Computed values

compound  symmetry  case  method  result
KLi₂F₃  Immm  -  HSE  lowest q = 0 optical phonon frequency ν_opt (minus sign if imaginary) 125.4 cm-1
Se2Cl  C2/m  -  LDA  lowest q = 0 optical phonon frequency ν_opt (minus sign if imaginary) 49.04 cm-1
MnCo  Pmma  +1% biaxial strain in the (001) plane  PET-OMat-S (machine-learned potential)  strain energy per atom 2.610 meV atom⁻¹; average in-plane normal stress (+ tensile, − compressive) 4.123 GPa
Sc₆Bi₂PS₃  C2/m  -  LDA  V/N 19 Å^3/atom